First-principles data

gas-phase ion-pair formation e⁻ + SiH3(NHtBu) → SiH2(NHtBu)⁺ + H⁻ + e⁻ by r²SCAN-D4//ωB97X-D3(BJ) (remark: not checked against measurements) => reaction threshold energy from thermochemistry at 0 K 9.26 eV
CHOH* → COH* + H* on the Si-terminated TaSi2(10-12) surface by optB88-vdW//rev-vdW-DF2 (remark: not checked against measurements; the surface itself rearranges) => reaction energy relative to isolated adsorbed species, without coadsorbate interactions 0.06 eV
amorphous SiO2 with 4.1 OH per nm², C atom (in C4H11O2Si; bonded to 2 H and 2 C) of the adsorbed product of the step O-Si(nPr)(OMe)2* + H2O → O-Si(nPr)(OH)(OMe)* + MeOH (earlier: Si(nPr)(OMe)3 binds at O-H and loses OMe as MeOH), coverage 0.69 per nm² by r²SCAN on r²SCAN+rVV10 geometries (remark: one small patch, and a learned potential made the glass; the surface is metastable, as it has a lower form; the product may have lower forms) => ground-state Bader charge of C 0.08 e, Bader charge on C in the core-hole state, including the charge of the hole -1.06 e, adsorbate Bader electron gain in the core-hole state (overstates charge transfer) 0.05
gas-phase dissociation Ir(MeCp)(chd)⁻ (rearranged) → Ir(chd) + MeCp⁻, chd: 1,3-cyclohexadiene by ωB97M-V//ωB97X-D3(BJ) (remark: not checked against measurements; the ion is at best metastable) => ΔE of dissociation at 0 K 3.15 eV
AlN (wurtzite), Mg content 8.33% and Hf content 8.33% of cation sites, (0001) film at +1% biaxial strain, one quasi-random Al40Mg4Hf4N48 cell by r²SCAN+rVV10 => effective coordination number of Al 4.0, average bond length l_av of Al 1.904 Å, effective coordination number of Mg 4.0, average bond length l_av of Mg 2.065 Å, effective coordination number of Hf 4.0, average bond length l_av of Hf 2.047 Å
gaseous Fe(acac)2⁻, anion of: bis(acetylacetonato)iron by ωB97M-V//ωB97X-D3(BJ) (remark: spin-contaminated) => GS spin multiplicity 4
niobium nitride (NbN) (space group #225), in shear on (001) along [110], other stresses relaxed by r2SCAN (remark: in r2SCAN the structure is unstable, or nearly so, even before it's strained) => Cauchy shear stress at 1.4% shear strain 0.92 GPa, Cauchy shear stress at 3.5% shear strain 2.50 GPa, Cauchy shear stress at 7% shear strain 5.63 GPa, Cauchy shear stress at 10.5% shear strain 8.15 GPa, Cauchy shear stress at 14% shear strain 9.95 GPa, Cauchy shear stress at 15.8% shear strain 10.1 GPa
O interstitial in amorphous Ga-Zn-O (Ga:Zn = 2:1), at a site where it rests at charge 0 as a peroxide ion, with O bonded to Ga at 1.94 Å, Ga at 1.96 Å, and O bonded to Ga at 1.89 Å, Zn at 2.33 Å by HSE06 (relaxed in HSE06) (remark: a learned potential made the glass; not checked against measurements, and a related check on crystals missed; the RPA puts such levels lower in energy; one site in one model) => E_CBM - E(2-/0) 1.71 eV
polar orthorhombic ZrO2 (space group 29) with a cation-site Si fraction of 6.25%, (001) film at -2% biaxial strain, one quasi-random Zr30Si2O64 cell, lowest unconstrained path found for polarization reversal in 32 formula units by HSE06 on r²SCAN+rVV10 geometries (remark: not checked against measurements; the path passes a structure below both polar states) => switching barrier E_b 3.0 meV per formula unit
TiN(111)/orthorhombic Hf0.5Zr0.5O2/TiN(111) heterostructure with one Zr atom replaced by La, 2.5 Å from the electrode's outer plane at interface 1, at a site bonded to 6 O, 6.3×10¹³ per cm² by LAK (remark: one site in one model; the oxide holds a little charge at the Fermi level; only its sign was checked against measurements) => shift in electron barrier height (positive if the EWF increases) 0.01 eV
baddeleyite-type hafnium oxide, complex of Sc replacing Hf and C replacing O, charge +3, at a 3-fold site of O, C1 symmetry, local vibrational mode: the 2nd highest of 3, an asymmetric O-C-O stretch by RPBE at r²SCAN's lattice (remark: its lab check passed, but had no case like this) => ν_harm 1017 1/cm
gas-phase dissociative electron attachment e⁻ + SbCl2(NMe2) → SbCl2 + NMe2⁻ by B2GP-PLYP-D3(BJ)//ωB97X-D3(BJ) (remark: not checked against measurements) => reaction threshold energy from thermochemistry at 0 K 1.98 eV
Ta3Sn (space group #223), r2SCAN structure by PBEsol + Boltzmann transport with a constant mean free path (remark: the same calculation in r2SCAN missed its lab check) => ordinary low-field Hall coefficient R_H at 295 K (negative for electrons) 2.98 ×10⁻¹⁰ m³/C
bridged organosilica glass (SiCOH) with 25% CH2 and 75% O bridges (simulated as Si32C16O48H32), reaction Si-O + HBr → Si-Br + H-O of one molecule with one Si-O bond, at one 1.62 Å bond picked as typical, with the attacked Si bonded to 4 O, and the leaving O to 2 Si at an angle of 136° to the bond by transition-state theory on r²SCAN+rVV10 (remark: not checked against measurements; the glass is a bond-switching model; the attacked bond doesn't fully break; no tunnelling or back reaction) => decadic logarithm of the kinetic prefactor in s⁻¹ with the zero-point vibrational term at 25 °C 11.4, decadic logarithm of the rate coefficient in s⁻¹ for a molecule in the site neighbouring the bond at 400 °C 4.2, common logarithm of the rate per bond in s⁻¹ at sorption equilibrium with 1 bar of gas at 400 °C -6.6, decadic logarithm of the kinetic prefactor in s⁻¹ with the zero-point vibrational term at 400 °C 12.2, decadic logarithm of the rate coefficient in s⁻¹ for a molecule in the site neighbouring the bond at 900 °C 7.8, common logarithm of the rate per bond in s⁻¹ at sorption equilibrium with 1 bar of gas at 900 °C -1.6
Pca2₁ Hf0.5Zr0.5O2 with 6.25% Sc on cation sites and 3.12% F on anion sites, stress-free, one quasi-random Hf15Zr15Sc2O62F2 cell by r2SCAN (remark: not checked against measurements) => a lattice parameter 5.263 Å, unit-cell dimension along the b axis 5.049 Å, lattice constant c 5.083 Å
gas-phase dissociative ionization e⁻ + AlCl2(NHMe) → AlCl(NHMe) + Cl⁺ + 2 e⁻ by r²SCAN-D4//ωB97X-D3(BJ) (remark: not checked against measurements) => reaction threshold energy from thermochemistry at 0 K 18.03 eV
Pca2₁ ZrO2 with 6.25% Y on cation sites, compensated by vacancies on 1.56% of O sites, (111) film at +2% biaxial strain, one quasi-random Zr30Y2O63 cell by r²SCAN+rVV10 => cell volume per cation 34.99 Å^3, mean displacement of the anions along the polar axis from the cubic fluorite positions 0.239 Å, (σ_xx + σ_yy)/2 with z along the plane normal, tensile positive 5.8 GPa
displacement of 2 H2O from aqueous [In(H2O)6]³⁺ by one C3H5NO2S²⁻ ion to form [In(C3H5NO2S)(H2O)4]⁺, ligand, in any protonation state: L-cysteinate by DLPNO-CCSD(T)/CBS//B3LYP-D4 plus ωB97M-V/SMD solvation with no outer waters (remark: the same calculation in ωB97M-V/SMD missed its lab check; the method's mean absolute error on like measurements is 9.5 log units) => base-10 logarithm of the binding constant K at 25 °C 39.4
surface reaction SiHCl3* → SiCl3* + H* on the Ni-terminated δ-Ni2Si(100) surface (axes b < a < c) by optB88-vdW//rev-vdW-DF2 (remark: the same calculation in rev-vdW-DF2 missed its lab check; it probably has a faster way to split) => energy barrier for the surface reaction from the adsorbed initial state 0.03 eV, E_TS − E(gas-phase reactant) -1.48 eV
free pair of neutral zinc and tungsten atoms, lowest electronic state found, relative to the separate atoms by scalar-relativistic LDA (remark: not checked against measurements) => V(r = 0.35 Å) 7780.1 eV, V(r = 0.4 Å) 5244.7 eV, V(r = 0.45 Å) 3666.4 eV, V(r = 0.5 Å) 2631.4 eV, V(r = 0.6 Å) 1399.9 eV, V(r = 0.7 Å) 758.6 eV
reaction C3F8(g) + e⁻ → C2F5⁻(g) + CF3(g), parent molecule: octafluoropropane by r²SCAN-D4//ωB97X-D3(BJ) (remark: not checked against measurements) => reaction threshold energy from thermochemistry at 0 K 1.96 eV
amorphous In-Ga-O with In:Ga = 1:1, O atom (bonded to 3 In and 1 Ga; 3.19 Å from the defect) at an O vacancy (charge 0; the missing O was bonded to 1 In and 3 Ga; nearest metals In at 1.5 Å, Ga at 1.6 Å, Ga at 2.7 Å, Ga at 2.7 Å and Ga at 3.1 Å) by r2SCAN (remark: such values missed their lab check; a learned potential made the glass; includes a lasting rearrangement of the glass) => ¹⁷O quadrupole coupling constant (C_Q) 3.55 MHz, quadrupolar asymmetry parameter η_Q 0.54
pristine Si0.5Ge0.5(100) with tilted dimers in a p(2×2) arrangement, BCl3 adsorbed, 1.22 nm² cell, gas at 10 Pa by transition-state theory on optB88-vdW//r²SCAN+rVV10 (remark: not checked against measurements; one random arrangement of the alloy) => base-10 logarithm of the equilibrium fractional coverage of the intact adsorbate at 250 °C, without reactions -7.3
zinc-blende indium phosphide, Al interstitial, charge +3, no free-carrier scattering, 1e20 defects/cm³, 300 K, relaxation-time approximation by HSE06 (partly with r²SCAN force constants) + T-matrix and Boltzmann transport (remark: the same calculation in r2SCAN missed its lab check on dopants that give free carriers; the defect's scattering is probably a little low) => cut-off frequency below which phonon modes account for 50% of the lattice heat conduction 0.94 THz, cutoff phonon mean free path for 50% accumulation of κ_lat 880 nm
germanium–hydrogen bond cleavage by HF in aqueous media for germanium modeled as a Ge(GeH3)2F–H cluster, 3 further explicit waters, etchant at 1 mol/L, associative path by r²SCAN-D4/SMD//B3LYP-D4 (remark: this method missed its lab check; the change with temperature is unreliable; ωB97M-V's barriers for Ge and SiGe are far above those from measured etch rates) => log10(k_Eyring/s⁻¹) per bond at 80 °C with 1 mol/L etchant -3.4
amorphous In-Ga-Zn oxide (In:Ga:Zn = 3:1:1), O atom (bonded to 2 In and 1 Ga at 1.85 to 2.19 Å), defect-free, quenched sample 2 by LAK on r²SCAN geometries (remark: such values missed their lab check; a learned potential made the glass) => ¹⁷O quadrupole coupling constant (C_Q) 5.14 MHz
free pair of neutral germanium and lead atoms, lowest electronic state found, classical scattering by the repulsive part of the potential, by centre-of-mass energy by scalar-relativistic LDA (remark: not checked against measurements) => MTCS at 100 eV 4.82 Å², MTCS at 300 eV 3.18 Å², MTCS at 1000 eV 1.83 Å², MTCS at 3000 eV 1.01 Å²
reaction MoCp2Cl* → MoCpCl* + (Cp)* on Mo(110) by r²SCAN+rVV10//rev-vdW-DF2 (remark: this method puts whole depositions too far uphill) => reaction energy relative to isolated adsorbed species, without coadsorbate interactions -0.45 eV
amorphous In-Ga-Zn-O (In:Ga:Zn = 4:1:1), In atom (bonded to 5 O; 3.69 Å from the defect) at an O vacancy holding two H (charge +2; as one H on metal and a hydroxyl; the missing O was bonded to 3 In and 1 Zn; nearest metals Zn at 1.9 Å, In at 2.1 Å, In at 2.2 Å, In at 2.4 Å and In at 3.6 Å) by HSE06 on r²SCAN geometries (remark: such values missed their lab check, which had only other elements; a learned potential made the glass) => ¹¹⁵In quadrupolar coupling constant C_Q -212 MHz
the gas-phase dissociative ionization e⁻ + TiF → Ti + F⁺ + 2 e⁻ by B2GP-PLYP-D3(BJ)//ωB97X-D3(BJ) (remark: not checked against measurements; a ground state's spin is unsure) => reaction threshold energy from thermochemistry at 0 K 23.07 eV
adlayer of fluorine atoms on the Si/Ti-terminated (131) facet of TiSi2 in the C54 structure (unit cell with a < b < c), 1.11 nm² cell by r²SCAN+rVV10//rev-vdW-DF2 (remark: not checked against measurements; the surface itself rearranges; lies above a mixture of thinner and denser layers in rev-vdW-DF2) => ΔE_f per adsorbate at 14.5 nm^-2 vs. F2(g), mean -4.02 eV
free pair of neutral rhenium and platinum atoms, lowest electronic state found, relative to the separate atoms by scalar-relativistic Hartree-Fock (remark: not checked against measurements) => V(r = 1 Å) 307.2 eV